Formula  Space group  Case  Theory  Remark  Result  observed
Ca2AsBr  #166  -  r²SCAN+rVV10  -  density 3.51 g/cm³; energy above competing phases 10 meV/atom; cohesive energy 4.05 eV/atom  -
ZnRuO4  #13  -  r2SCAN  -  density 6.01 g/cm³; energy above competing phases 45 meV/atom; cohesive energy 4.31 eV/atom  -
MoNi4  I4/m  -  r2SCAN  -  formation energy -0.04 eV per atom  -
CdAs2  #98  temperature: 300  Boltzmann equation in the hybrid HSE06  -  mean lattice thermal conductivity at 300 K by the Boltzmann equation in HSE06 3.46 W/(m K); lattice thermal conductivity in its worst direction at 300 K by the Boltzmann equation in HSE06 2.71 W/(m K); ratio of the best direction's lattice thermal conductivity to the worst's at 300 K by the Boltzmann equation in HSE06 1.83; mean width of the phonons, as a share of their frequency, at 300 K by the Boltzmann equation in HSE06 1.90 %; share of the lattice thermal conductivity that is tunnelling between modes at 300 K by the Boltzmann equation in HSE06 3.00 %  -
ThB4O8  #15  -  HSE06  -  calculated band gap 6.95 eV  -
Ag2CdSiTe4  #121  -  AMSET without the carriers' screening of phonons (r²SCAN's bands fitted to HSE06's, with spin-orbit coupling)  -  Seebeck coefficient with 10¹⁹ electrons per cm³ at 900 K by AMSET -220 μV/K; rate at which polar phonons scatter electrons in the pure crystal at 900 K 67.6 per ps; share of polar phonons in the pure crystal's scattering of electrons at 900 K 89 %  -
AuCrO4  #2  temperature: 300  Boltzmann equation in PET-OMat, on a structure that the potential relaxed and DFT didn't  without scattering by spins  mean lattice thermal conductivity at 300 K by the Boltzmann equation in a learned potential 6.75 W/(m K); lattice thermal conductivity in its best direction at 300 K by the Boltzmann equation in a learned potential 9.91 W/(m K); lattice thermal conductivity in its worst direction at 300 K by the Boltzmann equation in a learned potential 2.23 W/(m K); ratio of the best direction's lattice thermal conductivity to the worst's at 300 K by the Boltzmann equation in a learned potential 4.44; mean lattice thermal conductivity with one isotope of each element at 300 K by the Boltzmann equation in a learned potential 6.75 W/(m K); lattice thermal conductivity along a at 300 K by the Boltzmann equation in a learned potential 5.23 W/(m K)  -
orthorhombic perovskite CaTiO3  -  temperature: 300  Boltzmann equation in the hybrid HSE06  -  mean lattice thermal conductivity at 300 K by the Boltzmann equation in HSE06 3.01 W/(m K); lattice thermal conductivity in its worst direction at 300 K by the Boltzmann equation in HSE06 2.89 W/(m K); ratio of the best direction's lattice thermal conductivity to the worst's at 300 K by the Boltzmann equation in HSE06 1.11; mean width of the phonons, as a share of their frequency, at 300 K by the Boltzmann equation in HSE06 7.43 %; share of the lattice thermal conductivity that is tunnelling between modes at 300 K by the Boltzmann equation in HSE06 46.51 %  thermal conductivity = 4.7 W/(m K) (298 K)
Zn4OS3  #215  temperature: 300, mass of: O, mass: 32.1  Boltzmann equation in the hybrid HSE06, with O's mass set to 32.1  -  share of the lattice thermal conductivity that is tunnelling between modes at 300 K by the Boltzmann equation in HSE06, with one element's mass changed 2.12 %; share of the heat-carrying phonons' scattering that is by four-phonon collisions at 300 K by the Boltzmann equation in HSE06, with one element's mass changed 13.1 %; free path beyond which half of the heat is carried at 300 K by the Boltzmann equation in HSE06, with one element's mass changed 251.5 nm; lattice thermal conductivity along a at 300 K by the Boltzmann equation in HSE06, with one element's mass changed 16.52 W/(m K); lattice thermal conductivity along b at 300 K by the Boltzmann equation in HSE06, with one element's mass changed 16.52 W/(m K); lattice thermal conductivity along c at 300 K by the Boltzmann equation in HSE06, with one element's mass changed 16.52 W/(m K)  -
SrAl2As2O7  #167  -  DD-RSH-CAM with spin-orbit coupling  -  calculated band gap 7.42 eV  -
In3AlO6  #148  -  HSE06  -  calculated band gap 3.34 eV  -
Cu3AsSe3S  Cm  -  r²SCAN, Reuss's bound at 300 K  -  Reuss bulk modulus at 300 K by r2SCAN 66.7 GPa  -